Computed values

Ag16ScGa7B8S32 (I-4)
functional: r²SCANh
total magnetic moment per atom: 0.00 μB/atom

Ca₃F₁₀Rb₄ (I4/mmm, tetragonal)
functional: r2SCAN meta-GGA
total magnetic moment per atom: 0.00 μB/atom

Bi₁₆Ni₇O₄₈Zn (C2/m, monoclinic)
functional: r²SCAN+U
remark: the magnetic order is undecided
total magnetic moment per atom: 0.03 μB/atom

In₄La₃Mg₇ (C2/m, monoclinic)
functional: r2SCAN meta-GGA
total magnetic moment per atom: 0.00 μB/atom

Al₄Bi₂Ge₂Mn₁₃O₂₈ (C2/m, monoclinic)
functional: r²SCAN+U
remark: the magnetic order is undecided
total magnetic moment per atom: 0.10 μB/atom

Ca3ZrTi2(BO3)6 (P-3)
functional: r2SCAN meta-GGA
total magnetic moment per atom: 0.00 μB/atom

Sb₂Se₂Te (R3m, rhombohedral)
functional: HSE06+D3
total magnetic moment per atom: 0.00 μB/atom

scheelite-type potassium tetraoxotechnetate(VII)
functional: r²SCAN+rVV10
total magnetic moment per atom: 0.00 μB/atom